Calculated properties

compound & symmetry & functional & result \\
\hline
ordered Zr$_{0.5}$Ti$_{0.5}$Al & P4/mmm & r²SCAN & site magnetic moment (max.) 0.83 μ_B; μ_0M_s 0.00 T; magnitude of the spin polarisation P at the Fermi energy 0.0 %; energy by which FM order is favored over the best competing order -45 meV per magnetic atom \\
SrNi12B6 & R-3m & r²SCAN & net spin moment 0.00 Bohr magnetons per atom \\